Task: estimate the r2SCAN+rVV10 with HSE06 band edges result for Cmcm BaPd(010) on P-4m2 InGaP2(001) [zincblende (100)] (remark: this method failed a lab check: a barrier's change between two metals on one substrate).
Answer: electron barrier 1.24 eV and hole barrier 0.54 eV

Q: What does r2SCAN with HSE06 band edges give for a Fe2P/β-Ga2O3 (100) Schottky junction (remark: this method failed its lab check)?
A: The electron barrier is 1.25 eV and the hole barrier is 2.94 eV.

Q: What does r2SCAN+rVV10 with HSE06 band edges give for I4/mmm TiAl3(001) on P63/mmc WSe2(0001) (remark: this method failed a lab check: a barrier's change between two metals on one substrate)?
A: The electron barrier is 0.53 eV and the hole barrier is 0.89 eV.

Task: estimate the r2SCAN with HSE06 band edges result for Ta2C on SiGe(110) (remark: this method failed its lab check).
Answer: electron barrier 0.55 eV and hole barrier 0.48 eV

Task: estimate the r2SCAN+rVV10 with HSE06 band edges result for P63/mmc AlTi4N3(0001) on F-43m ZnTe(100) (remark: this method failed a lab check: a barrier's change between two metals on one substrate).
Answer: electron barrier 0.68 eV and hole barrier 1.35 eV

Task: estimate the r2SCAN+rVV10 with HSE06 band edges result for Pm-3m LuPd(110) on Ama2 Sr2GeSe4(010) (remark: this method failed a lab check: a barrier's change between two metals on one substrate).
Answer: electron barrier 0.43 eV and hole barrier 2.21 eV

Q: What does r2SCAN+rVV10 with HSE06 band edges give for SnF3 (100) contacted by TiIr3 (100) (remark: this method failed a lab check: a barrier's change between two metals on one substrate)?
A: The electron barrier is 1.59 eV and the hole barrier is 2.38 eV.

Task: estimate the r2SCAN with hybrid band edges result for GaN covered by a-Ba0.6Al0.4O1.2 (remark: a learned potential made the glass; this method failed a lab check: barrier for electrons).
Answer: electron barrier 1.798 eV

Task: estimate the r2SCAN with hybrid band edges result for amorphous Nb0.8Mg0.2O1.6N0.4 on GaN (remark: a learned potential made the glass; this method failed a lab check: barrier for electrons).
Answer: electron barrier 0.618 eV

Task: estimate the r2SCAN with HSE06 band edges result for Ni2In on GaN(0001) (remark: this method failed its lab check).
Answer: electron barrier 0.60 eV and hole barrier 2.55 eV

Q: What does r2SCAN with hybrid band edges give for amorphous Zr0.9La0.1O1.67N0.19 on GaN (remark: a learned potential made the glass; this method failed a lab check: barrier for electrons)?
A: The electron barrier is 1.246 eV.

Task: estimate the r2SCAN with HSE06 band edges result for a TaPd3/4H-SiC (000-1) Schottky junction (remark: this method failed its lab check).
Answer: electron barrier 1.20 eV and hole barrier 1.94 eV

Task: estimate the r2SCAN with HSE06 band edges result for an YSi/InP (100) Schottky junction (remark: this method failed a lab check: a barrier's change between two contacts on one III–V crystal; this method failed a lab check: a barrier's change between two nitrides or other such compounds on Si or Ge).
Answer: electron barrier 0.17 eV and hole barrier 1.17 eV

Q: What does r2SCAN with hybrid band edges give for amorphous Hf0.8Ca0.2O1.8 on GaN (remark: a learned potential made the glass; this method failed a lab check: barrier for electrons)?
A: The electron barrier is 1.854 eV.

Q: What does r2SCAN with HSE06 band edges give for Al on CdZnTe2(110) (remark: this method failed a lab check: a barrier's change between two contacts on one III–V crystal; this method failed a lab check: a barrier's change between two nitrides or other such compounds on Si or Ge)?
A: The electron barrier is 0.64 eV and the hole barrier is 0.84 eV.

Q: What does r2SCAN with HSE06 band edges give for an YB2/Ge (111) Schottky junction (remark: this method failed its lab check)?
A: The electron barrier is 0.69 eV and the hole barrier is -0.03 eV.